Formula & Symmetry & Case & Functional & Remark & Result \\
\hline
iridium monosilicide (IrSi) & Pnma & Ga diffusion via vacancies, substitutional on the Si site, paired with a Si vacancy, b < a < c setting, chemical potentials limited by the elemental phases or spontaneous vacancy formation, competing compounds neglected & PBEsol on r²SCAN geometries & the same calculation in r2SCAN missed its lab check; diffusion in real samples may be far faster & activation energy of diffusion with equilibrium vacancies (Ir-rich) 3.23 eV; activation energy of diffusion with equilibrium vacancies (Si-rich) 4.69 eV \\
Ti2AlN & P63/mmc & V migration by the vacancy mechanism, on Al's site, paired with a vacancy of Al & PBEsol on r²SCAN geometries & the same calculation in r2SCAN missed its lab check; an upper bound; diffusion in real samples may be far faster & activation energy of diffusion with equilibrium vacancies (against bulk Al) 4.10 eV \\
ruthenium aluminide (RuAl) & Pm$\bar{3}$m & Sc diffusion via vacancies, substitutional on the Al site, paired with an Al vacancy, chemical potentials limited by the elemental phases or spontaneous vacancy formation, competing compounds neglected & optB86b-vdW on r²SCAN geometries & the same calculation in r2SCAN missed its lab check; a structure wasn't relaxed in its final electronic state; an upper bound; the vacancy wasn't relaxed in its final electronic state; diffusion in real samples may be far faster & activation energy of diffusion with equilibrium vacancies (Ru-rich) 5.43 eV; activation energy of diffusion with equilibrium vacancies (Al-rich) 6.69 eV \\
tungsten disilicide (WSi$_2$) & I4/mmm & Y diffusion via vacancies, substitutional on the W site, paired with a W vacancy, chemical potentials limited by the elemental phases or spontaneous vacancy formation, competing compounds neglected & r²SCAN & this method missed its lab check; may not be converged with the cell's size; an upper bound; diffusion in real samples may be far faster & activation energy of diffusion with equilibrium vacancies (W-rich) 9.06 eV; activation energy of diffusion with equilibrium vacancies (Si-rich) 8.13 eV \\
ScAl & Pm-3m & Cd migration by the vacancy mechanism, on Al's site, paired with a vacancy of Al, rich limits set by the pure elements or spontaneous vacancies, ignoring other compounds & optB86b-vdW on r²SCAN geometries & the same calculation in r2SCAN missed its lab check; the whole cell distorts, so it may depend on the cell's size; an upper bound; diffusion in real samples may be far faster & activation energy of diffusion with equilibrium vacancies (Sc-rich) 3.00 eV; activation energy of diffusion with equilibrium vacancies (Al-rich) 3.95 eV \\